Simulation summary

GGA-PBEsol run on LiBiTi₂O₆ in #146, ε_biax = +1.5% in the (0001) plane finished: hole mass (harmonic mean over directions) = 2.013 m_e, energy relative to the unstrained cell = 3.890 meV/atom, mean in-plane stress, positive in tension = 3.999 GPa
GGA-PBEsol run on NaLiAs₂Se₄ in #8, ε_[010] = -1%, uniaxial (remark: doubtful) finished: hole mass (harmonic mean over directions) = 0.408 m_e
RPBE run on Ga₂AlPAs₂ in #44 finished: hole mass (harmonic mean over directions) = 0.161 m_e
PW91 run on ScGaAlN₃ in #107 finished: hole mass (harmonic mean over directions) = 0.329 m_e
GGA-PBEsol run on Mg2TiGeO6 in R3 finished: hole mass (harmonic mean over directions) = 1.587 m_e
GGA-PBE run on KSbS2 in C2/c, +2.25% shear strain between [001] and [010] finished: hole mass (harmonic mean over directions) = 0.986 m_e
GGA-PBE run on InYAl₂N₄ in #156 finished: hole mass (harmonic mean over directions) = 0.665 m_e, shear modulus (Hill average) = 45.34 GPa, Young's modulus (Hill average) = 122.7 GPa, elastic constant C11 = 222.0 GPa, elastic constant C12 = 88.51 GPa
PBE+D3(BJ) run on In₈Te₂Se₃S₃ in #6 finished: hole mass (harmonic mean over directions) = 0.171 m_e
LDA run on tetragonal Cu₂HgI₄, ε_[110] = +2.4%, uniaxial finished: hole mass (harmonic mean over directions) = 0.348 m_e
GGA-PBEsol run on TiSiO₄ in #216 (remark: doubtful) finished: hole mass (harmonic mean over directions) = 1.633 m_e
GGA-PBE run on Na₃VP₂Cl₂ in #42 finished: hole mass (harmonic mean over directions) = 1.172 m_e
LDA run on Ti₂Si₃C₅ in #156, ε_[0001] = +0.5%, uniaxial finished: hole mass (harmonic mean over directions) = 0.785 m_e, energy relative to the unstrained cell = 0.283 meV/atom, uniaxial stress, positive in tension = 1.647 GPa
r2SCAN+rVV10 run on Ga2Al2GeO8 in C2/m, +1% uniaxial strain along [010], other dimensions held finished: hole mass (harmonic mean over directions) = 2.940 m_e
WC run on CaAl₂ZrO₆ in #155 finished: hole mass (harmonic mean over directions) = 0.967 m_e
rev-vdW-DF2 run on PbGeO2 in Cm, at 1 GPa finished: hole mass (harmonic mean over directions) = 2.977 m_e
r2SCAN+D4 run on Mg2CdZn3O6 in P3m1, +2.4% biaxial strain in the (11-20) plane, other dimensions held finished: hole mass (harmonic mean over directions) = 1.192 m_e